Computed values

Within DD-PBE0 on HSE06 geometries, the boron–fluorine complex (B(Si)–F(i)) in quartz (SiO2) (#154) (charge -1, spin 1/2, about C1 symmetry, nucleus: O with 2 Si at 1.68 to 1.85 Å, 2.01 Å from the atom with the most spin) (remark: the sign means little, as η is near 1) is found to have an eQV_zz/h at the ¹⁷O nucleus of 7.86 MHz.